Calculated properties

1. α-Al2O3 (R-3c), Hf on Al's site next to Y on Al's site, charge 0, spin 1/2, about C3 symmetry, nucleus: O with 3 Al at 1.84 to 1.98 Å and 1 Hf at 2.04 Å, 2.04 Å from the atom with the most spin, mean of 3 alike: r2SCAN on HSE06 geometries (remark: in a test radical the isotropic part was over 25% off the all-electron value) ¹⁷O A_iso -1.63 MHz, anisotropic part b of the ¹⁷O hyperfine interaction (A∥ = a_iso + 2b) -2.46 MHz
2. baddeleyite-type HfO2, strontium-hydrogen pair (Sr_{Hf}–H_{i}), charge 0, spin 1/2, about C1 symmetry, nucleus: O with 1 O at 2.08 Å and 4 Hf at 2.18 to 2.44 Å, 2.08 Å from the atom with the most spin: r2SCAN on HSE06 geometries (remark: this charge is never the stable one; in a test radical the isotropic part was over 25% off the all-electron value) ¹⁷O A_iso -98.8 MHz, anisotropic part b of the ¹⁷O hyperfine interaction (A∥ = a_iso + 2b) -65.7 MHz